crystal & symmetry & case & experimental value & functional & remark & total (electronic + ionic) dielectric constant \\
\hline
Al$_{2}$SiSe & I-42d & - & - & r²SCAN+D3(BJ) & - & 11.6 \\
BaCaS2 & P63/mmc & - & - & DFT (PBEsol) & - & 12.1 \\
Na$_{2}$SnTeO$_{6}$ & R3 & under uniaxial strain of +2% in the [0001] direction, other dimensions fixed & - & DFT (r2SCAN) & - & 7.6 \\
Ba$_{3}$CaSe$_{4}$ & P4/mmm & under uniaxial strain of -4.5% in the [110] direction, other dimensions fixed & - & DFT (r2SCAN) & - & 18.3 \\
orthorhombic KCN & Pmmn & - & KCN (Fm-3m): static permittivity = 6.15 (298 K, at 2 MHz) & r²SCAN+D3(BJ) & - & 4.2 \\
CuScS2 & I-42d & +3.38% shear strain between [001] and [110] & - & DFT (PBEsol) & - & 11.6 \\
NaScAg$_{2}$Cl$_{6}$ & R3 & biaxial ε$_{∥}$ = +1.5%, (0001) plane & - & DFT (PBEsol) & - & 10.7 \\
Ca$_{2}$SiO$_{4}$ & C2/c & - & - & DFT (PBEsol) & - & 8.9 \\
LiBa4CuC2O10 & I-42m & - & - & DFT (r2SCAN) & - & 18.3 \\
In$_{2}$AlGa$_{3}$N$_{6}$ & P1 & - & - & DFT (r2SCAN) & - & 10.7 \\
SiO$_{2}$ & C222$_{1}$ & shear strain of +3.6% between the [100] and [010] directions & unstrained SiO2 (amorphous): static permittivity = 3.9 (298 K) & DFT (PBEsol) & - & 4.0 \\
AgTeO & P1 & - & - & DFT (PBEsol) & doubtful & 18.3 \\
Zn$_{2}$SnGe$_{2}$O$_{8}$ & C2/m & - & - & DFT (PBEsol) & - & 12.3 \\
SrAlSnH & P3m1 & - & - & DFT (PBEsol) & doubtful & 21.1 \\
K$_{2}$LiScI$_{2}$Br$_{4}$ & I4/m & biaxial ε$_{∥}$ = +1.5%, (110) plane & - & DFT (PBEsol) & - & 14.0 \\
Zn$_{2}$GeSeS$_{3}$ & Cm & - & - & DFT (PBEsol) & - & 9.5 \\
BaSrBiI & R3m & - & - & DFT (PBEsol) & doubtful & 14.3 \\
KAgC$_{2}$ & P4/mmm & - & - & DFT (PBEsol) & - & 5.9 \\
LaSc$_{3}$O$_{6}$ & R3 & - & - & r²SCAN+D3(BJ)-ATM & - & 22.1 \\
MgYScHfO6 & R3 & -3.6% biaxial strain in the (0001) plane & - & DFT (r2SCAN) & - & 14.4 \\
ZnZrO$_{3}$ & R3c & - & - & DFT (PBEsol) & - & 33.3 \\
RaSrSeTe & R3m & - & - & DFT (PBEsol) & - & 12.7 \\
Ba2RuH6 & Fm-3m & - & - & DFT (PBEsol) & - & 11.5 \\
RbKCaH$_{4}$ & I4mm & - & - & PBEsol+D3(BJ) & - & 11.1 \\
Rb$_{2}$ZnSnTe$_{4}$ & I-42m & - & - & DFT (r2SCAN) & - & 9.8 \\
Na$_{2}$Cd$_{2}$SSe$_{2}$ & C2/m & - & - & DFT (r2SCAN) & - & 10.2 \\
Cs$_{3}$La$_{3}$TeS$_{5}$ & Cm & - & - & DFT (r2SCAN) & - & 12.5 \\
Be4Se3O & P-43m & - & - & DFT (r2SCAN) & - & 9.9 \\
chalcopyrite AgGaS$_{2}$ & I-42d & - & static permittivity = 8.37 (chalcopyrite) & r²SCAN+D3(BJ) & - & 8.9 \\
SrLaAsS & R3m & shear strain of +3.6% between the [11-20] and [0001] directions & - & DFT (r2SCAN) & - & 20.1 \\
CsSnF$_{2}$Br & Cm & -1.5% strain applied along the [010] axis & - & DFT (PBEsol) & - & 12.9 \\
GaNbO$_{4}$ & Pnc2 & - & - & DFT (PBEsol) & - & 26.6 \\